DFT results

tetragonal V2SiO5 (I41/amd, tetragonal); HSE06; ΔEf -2.85 eV per atom
orthorhombic Ba4MgAg3 (Pmm2, orthorhombic); PBEsol; net magnetic moment μ 0.00 μB per atom